Simulation summary

Rh₃In (space group Pm3̄m) / PET-OMat-S (machine-learned potential) (remark: without LO-TO splitting) / top optical phonon: 207 cm-1
ScIrCoGa (space group F4̄3m) / HSE06 (remark: without LO-TO splitting) / top optical phonon: 302 cm-1
Ru₂Ga₃ (space group I4/mmm) / LDA / energy of formation: -0.34 eV/atom
chalcopyrite BeSiN2 (space group I-42d) / HSE06 / calculated band gap: 4.89 eV
CaFe₂Si₂ (space group I4/mmm) / TPSS / density of states within about 0.2 eV of the Fermi level: 0.713 states/eV per atom / spin polarisation near the Fermi level: -40.91 % / largest spin moment on one atom: 1.635 μB
orthorhombic platinum monosilicide, shear strain of +4.5% between the [010] and [100] directions / r2SCAN+SOC / density of states within about 0.2 eV of the Fermi level: 0.236 states/eV per atom / energy relative to the unstrained cell: 4.931 meV/atom / shear stress: 2.275 GPa
CaPbSSe (space group R3m) / HLE17 / mean electron mass: 0.32 m_e
In₃Ga₂As₄P (space group R3m) / HSE06 / calculated band gap: 0.53 eV